| Compound | System | Theory | Remark | log10(k_1/s⁻¹), forward step, T = 200 °C | log10(k_1/s⁻¹), forward step, T = 300 °C | log10(k_1/s⁻¹), forward step, T = 400 °C |
|---|---|---|---|---|---|---|
| reaction IrF* → Ir* + F* on Ir(211) precovered with 7.3 CO per nm² | periodic surface cell of 1.09 square nanometres | harmonic transition-state theory on optB88-vdW//rev-vdW-DF2 | the same calculation in rev-vdW-DF2 missed its lab check on clean surfaces' barriers; the layer rearranges into a higher form than its reference, and a lower one may exist; the layer has a lower arrangement that the search missed | 3.4 | 4.9 | 6.0 |